Computed values

crystal, space group, case, measured, functional, remark, ionization energy [eV]
NaBiAsBr, R3m, "sheet, 1 layer", -, HSEsol, doubtful, 4.6
barium zinc fluoride BaZnF4, Cmc2_1, "(110) surface plane, 12.1 Å thick", -, r2SCAN, -, 6.4
stishovite (SiO2), P42/mnm, "(100) surface, 19.0 Å film", SiO2 (amorphous): ionisation energy = 9.4 eV, HSE06@PBE, -, 9.8
ZnSiN2(11-20) surface, R3m, 6.1 Å thick, -, optB88-vdW, -, 5.8
alpha-ScHO2(010) surface, Pnma, 6.5 Å thick, -, LDA, -, 6.6
aluminum nitride AlN, -, "(10-10) surface plane, 8.1 Å thick", "AlN (P63mc): ionisation energy = 9.5 eV (air-exposed epitaxial film, unchanged after sputter and anneal, synchrotron ARUPS)", PBE, -, 5.7
Ga2PSb, P3m1, "(11-20) surface, 8.1 Å film", -, PBEsol, -, 5.0
PbSnSeTe, R3m, "(11-20) surface, 8.8 Å film", -, PBEsol, -, 4.6
Al2AsP(11-20) surface, P3m1, 7.9 Å thick, -, PBE, -, 5.7
wurtzite AlAs, P63mc, "(11-20) surface, 12.1 Å film", AlAs (F-43m): ionisation energy = 6 eV, MS2, -, 5.7
hafnium zirconium selenide HfZrSe6, -, two-dimensional (2D) nanosheet, -, PBEsol, doubtful, 5.2
MgCdSTe(11-20) surface, R3m, 8.6 Å thick, -, LDA, -, 5.9
cadmium hafnium oxide CdHfO3, R3c, "(11-20) surface plane, 5.5 Å thick", -, PBEsol, -, 6.0
Si(001) surface, -, "d_slab = 21.7 Å, hydrogen termination", -, PBE, -, 4.8
BiSbTe3, R3m, "two-dimensional (2D) nanosheet, number of layers: 1", -, HSE06, doubtful, 5.3
SnSi2Ge3, Pmn21, "(100) surface, 4.0 Å film, hydrogen-capped", -, r2SCAN, -, 5.1
zinc-blende CdTe, F-43m, "(110) surface, 9.2 Å film", "ionisation energy = 5.78 eV ((110) face, photothreshold)", revPBE, -, 5.2
WZ InAs(10-10) surface, -, 7.4 Å thick, InAs (F-43m): ionisation energy = 5.3 eV (photoemission threshold), PBEsol, -, 4.9
Sb2SSeI2, Pmc2_1, "two-dimensional (2D) nanosheet, 2L", -, PBE+D3(BJ), -, 6.0
lead mercury sulfide PbHgS2, R3m, "(11-20) surface plane, 4.1 Å thick", -, PBEsol, -, 5.2
anatase-type SnO2(001) surface, I4_1/amd, 5.2 Å thick, SnO2 (P42/mnm): ionisation energy = 7.9 eV, LAK, -, 6.6
BaSrO2, P4/mmm, "(110) surface, 5.4 Å film", -, HSE06@PBE, -, 4.1
wurtzite CdSe(10-10) surface, P6_3mc, 7.4 Å thick, "CdSe (wurtzite, P63mc): ionisation energy = 6.62 eV (photothreshold)", r2SCAN, -, 5.9
zinc-blende GaN, F-43m, "(110) surface, 6.4 Å film", GaN (P63mc): ionisation energy = 7.5 eV (p-type; sum of electron affinity and band gap), r2SCAN, -, 6.0